{"compound": "NiSi2", "space_group": "Fm-3m", "system": "+3% uniaxial strain along [110]", "method": "GGA-PBEsol", "lowest optical phonon at the zone centre (negative if imaginary) [cm⁻¹]": 290.4, "electron-phonon coupling constant λ": 0.275, "electrons' mean free path at 300 K [nm]": 13.28}
{"compound": "CaNi4O8", "space_group": "R-3m", "system": "-1.5% uniaxial strain along [0001]", "method": "r²SCAN", "lowest optical phonon at the zone centre (negative if imaginary) [cm⁻¹]": 148.5}
{"compound": "SiGe", "space_group": "P21", "system": "-3% uniaxial strain along [100]", "method": "GGA-PBEsol", "lowest optical phonon at the zone centre (negative if imaginary) [cm⁻¹]": 61.00, "mean electronic relative permittivity": 28.93, "long-wavelength refractive index (mean over directions)": 5.379}
{"compound": "LaNiPdAs2", "space_group": "I-4m2", "system": "+1.5% biaxial strain in the (110) plane", "method": "HISS", "lowest optical phonon at the zone centre (negative if imaginary) [cm⁻¹]": 38.29}
{"compound": "Ca2Zn3Se4Te", "space_group": "R3m", "method": "GGA-PBEsol", "lowest optical phonon at the zone centre (negative if imaginary) [cm⁻¹]": -28.46}
{"compound": "LaIn2HgSi", "space_group": "I4mm", "method": "GGA-PBEsol", "lowest optical phonon at the zone centre (negative if imaginary) [cm⁻¹]": 47.69}
{"compound": "Hf3S3SeTe2", "space_group": "P31m", "system": "+2.25% shear strain between [11-20] and [0001]", "method": "r²SCAN+D3(BJ)", "lowest optical phonon at the zone centre (negative if imaginary) [cm⁻¹]": 62.18}
{"compound": "Y2H2SeS3", "space_group": "Pm", "system": "+1.5% uniaxial strain along [010]", "method": "rVV10", "lowest optical phonon at the zone centre (negative if imaginary) [cm⁻¹]": 60.29}
{"compound": "MnP-type PdSi", "space_group": "Pnma", "system": "-1.2% biaxial strain in the (100) plane", "method": "PET-OMat-S (machine-learned potential)", "lowest optical phonon at the zone centre (negative if imaginary) [cm⁻¹]": 82.11}
{"compound": "ScNb2Si", "space_group": "P4/mmm", "system": "on the lattice of ScNb2Al", "method": "PET-OMat-S (machine-learned potential)", "lowest optical phonon at the zone centre (negative if imaginary) [cm⁻¹]": 118.4}
{"compound": "Nb2Ta2GeSi", "space_group": "P4mm", "method": "r²SCAN", "lowest optical phonon at the zone centre (negative if imaginary) [cm⁻¹]": 96.88}
{"compound": "Rb4Sr4AsPBi2", "space_group": "I4mm", "method": "r²SCAN", "lowest optical phonon at the zone centre (negative if imaginary) [cm⁻¹]": 11.75}
{"compound": "Ga3BN3As", "space_group": "P3m1", "method": "HSE06", "lowest optical phonon at the zone centre (negative if imaginary) [cm⁻¹]": 92.12}
{"compound": "AlInN2", "space_group": "P-4m2", "method": "SOGGA11", "lowest optical phonon at the zone centre (negative if imaginary) [cm⁻¹]": 198.0}
{"compound": "TiAl", "space_group": "P4/mmm", "system": "on the lattice of MnAl", "method": "MACE-MPA-0 (machine-learned potential)", "lowest optical phonon at the zone centre (negative if imaginary) [cm⁻¹]": 404.2}
{"compound": "Ni3In", "space_group": "P63/mmc", "method": "GGA-PBEsol", "lowest optical phonon at the zone centre (negative if imaginary) [cm⁻¹]": 87.05}
{"compound": "CoAu3", "space_group": "R-3m", "method": "EAM (force field)", "lowest optical phonon at the zone centre (negative if imaginary) [cm⁻¹]": 40.50}
{"compound": "LaTi2NiPd", "space_group": "I4mm", "method": "MACE-MPA-0 (machine-learned potential)", "lowest optical phonon at the zone centre (negative if imaginary) [cm⁻¹]": 83.38}
{"compound": "ZnHg7SSe7", "space_group": "P3m1", "method": "r²SCAN", "lowest optical phonon at the zone centre (negative if imaginary) [cm⁻¹]": 13.08}
{"compound": "BaCdPt2Ga", "space_group": "I-4m2", "method": "r²SCAN", "lowest optical phonon at the zone centre (negative if imaginary) [cm⁻¹]": 58.01}
{"compound": "BePbSb2", "space_group": "I-42d", "method": "GGA-PBEsol", "lowest optical phonon at the zone centre (negative if imaginary) [cm⁻¹]": 40.10}
{"compound": "Mg2Hg2Se3Te", "space_group": "R3m", "method": "vdW-DF3-opt2", "lowest optical phonon at the zone centre (negative if imaginary) [cm⁻¹]": 16.91}
{"compound": "YTlSSe", "space_group": "P-6m2", "system": "-2.4% uniaxial strain along [0001]", "method": "GGA-PBEsol", "lowest optical phonon at the zone centre (negative if imaginary) [cm⁻¹]": 38.21, "mean electronic relative permittivity": 8.218, "long-wavelength refractive index (mean over directions)": 2.867, "birefringence (extraordinary less ordinary index)": 0.116}
{"compound": "Hg8S3SeTe4", "space_group": "P3m1", "method": "r²SCAN", "lowest optical phonon at the zone centre (negative if imaginary) [cm⁻¹]": 10.57}
{"compound": "NiCu2Al", "space_group": "I4/mmm", "method": "EAM (force field)", "remark": "doubtful: it relaxed to a cell whose proportions differ from the given one's by over 8%", "lowest optical phonon at the zone centre (negative if imaginary) [cm⁻¹]": 158.4}
{"compound": "Sr3PdAs4", "space_group": "Immm", "system": "+1.2% biaxial strain in the (001) plane", "method": "MACE-MPA-0 (machine-learned potential)", "lowest optical phonon at the zone centre (negative if imaginary) [cm⁻¹]": 57.84}
{"compound": "GaVO4", "space_group": "P2/c", "method": "r²SCAN", "lowest optical phonon at the zone centre (negative if imaginary) [cm⁻¹]": 107.0, "mean electronic relative permittivity": 6.673, "long-wavelength refractive index (mean over directions)": 2.583}
{"compound": "TaNb2Mo2Rh", "space_group": "I4mm", "system": "at 16 GPa", "method": "r²SCAN", "lowest optical phonon at the zone centre (negative if imaginary) [cm⁻¹]": 80.30}
{"compound": "BeZn4S3Se2", "space_group": "R3m", "method": "r²SCAN", "lowest optical phonon at the zone centre (negative if imaginary) [cm⁻¹]": 44.53, "mean electronic relative permittivity": 5.684, "long-wavelength refractive index (mean over directions)": 2.384, "birefringence (extraordinary less ordinary index)": 0.015}
{"compound": "SeO2", "space_group": "Ama2", "method": "GGA-PBEsol", "lowest optical phonon at the zone centre (negative if imaginary) [cm⁻¹]": 102.8, "mean electronic relative permittivity": 4.067, "long-wavelength refractive index (mean over directions)": 2.017, "experiment": "SeO2 (P42/mbc): refractive index 1.76 (at 589 nm)"}
{"compound": "Cr5Pt", "space_group": "Cmmm", "method": "PET-OMat-S (machine-learned potential)", "lowest optical phonon at the zone centre (negative if imaginary) [cm⁻¹]": 59.11}
{"compound": "α-BiFeO3", "system": "+1% biaxial strain in the (10-10) plane", "method": "PET-OMat-S (machine-learned potential)", "lowest optical phonon at the zone centre (negative if imaginary) [cm⁻¹]": 82.10}